crystal	space group	case	theory	remark	D(E) averaged from about 0.4 eV below to about 0.4 eV above E_F [states/eV per atom]
PbO2	Pnma	-0.75% biaxial strain in the (010) plane	DFT (r2SCAN)	doubtful: the average over energy may be far from the value at the Fermi level itself, and can even change the other way	0.535
Pt₂HfNbTe₈	C2/m	-	r2SCAN+SOC	-	0.426